Computed values

Within DFT (r2SCAN), Co2PtSe4 (Fd-3m) is found to have a distance between the nearest cobalt and selenium atoms of 2.38 Å and a distance between the nearest platinum and selenium atoms of 2.42 Å.